Calculated properties

formula & system & method & remark & result \\
\hline
germanium vacancy close to the Ge(001)/Al$_{2}$O$_{3}$ interface & 0.6 Å into the Ge from interface 1, the upper (001) face of Ge against Al2O3, at a site bonded to 2 Ge + 2 O & HSE06 hybrid DFT & one site in one model; the carrier is trapped on other atoms nearby; its rebonding leaves an atom further out short of a bond; this method missed its lab check & 73Ge isotropic hyperfine interaction at the main spin-bearing atom, charge state -1 -8.8 MHz \\
germanium vacancy close to the Ge(001)/GeO$_{2}$ interface & 2.1 Å deep on the Ge side of interface 1, 4 Ge bonds at the site & HSE06 hybrid DFT & one site in one model; this method missed its lab check & 73Ge isotropic hyperfine interaction at the main spin-bearing atom, charge state -3 -325.8 MHz \\